| compound | symmetry | system | theory | remark | result |
|---|---|---|---|---|---|
| trigonal Cs<sub>2</sub>TaBr<sub>6</sub> | P-3m1 | - | WC | - | density of states within about 0.2 eV of the Fermi energy 0.980 states/eV per atom; isotropic shear modulus μ (Hill approximation) 6.98 GPa; aggregate Young's modulus Y (VRH) 17.84 GPa; elastic tensor component C<sub>11</sub> 32.70 GPa; elastic tensor component C<sub>12</sub> 10.95 GPa; elastic tensor component C<sub>13</sub> 4.53 GPa |
| (11-20) hexagonal YCuSi surface | P-6m2 | 4.1 Å thick film | HSE06 | - | density of states within about 0.2 eV of the Fermi energy 0.246 states/eV per atom |
| (001) orthorhombic TaW<sub>3</sub>Mo<sub>8</sub> surface | Immm | 14.2 Å thick film | r2SCAN | - | density of states within about 0.2 eV of the Fermi energy 0.692 states/eV per atom |
| (100) tetragonal SrAgZnSi<sub>2</sub> surface | I-4m2 | 4.3 Å thick film | PBEsol | doubtful | density of states within about 0.2 eV of the Fermi energy 0.328 states/eV per atom |